crystal & space group & case & theory & remark & ΔE$_f$ [eV] \\
\hline
NbTaO$_5$ & #26 & neutral native O interstitial, relative to the pure elements, supercell of 28 atoms & DFT (PBEsol) & - & 1.12 \\
VMoS$_2$Se$_2$ & #156 & neutral antisite Mo on the Se sublattice (next to 3 V), relative to the pure elements, supercell of 24 atoms & rev-vdW-DF2 & - & 2.94 \\
K$_2$Sb$_2$HfS$_6$ & #147 & neutral native Sb interstitial, relative to the pure elements, supercell of 33 atoms & PET-OMAD-S (machine-learned potential) & - & 2.37 \\
AlGaCu$_2$O$_4$ & #164 & neutral Ga vacancy defect, relative to the pure elements, supercell of 32 atoms & r2SCAN meta-GGA & doubtful: it includes the strain energy of another functional's geometry & 7.14 \\
AlGaSb$_2$ & #6 & neutral interstitial Li atom, relative to the pure elements, supercell of 24 atoms & PET-MAD-S 1.6 (machine-learned potential) & - & -0.59 \\
GaIn$_2$Sc$_6$N$_9$ & #162 & neutral N vacancy defect (site 3 of 3), relative to the pure elements, supercell of 36 atoms & PET-OMat-S+D3(BJ) (machine-learned potential) & - & 4.20 \\
Zn$_2$CdMgO$_4$ & #6 & neutral native O interstitial, relative to the pure elements, supercell of 32 atoms & DFT (PBEsol) & - & 1.22 \\
Be5Pd & Cm & neutral Be vacancy (site 3 of 3), under -0.5% of biaxial strain in the (110) plane, 36-atom cell, Pd-rich & DFT (PBE) & - & 1.16 \\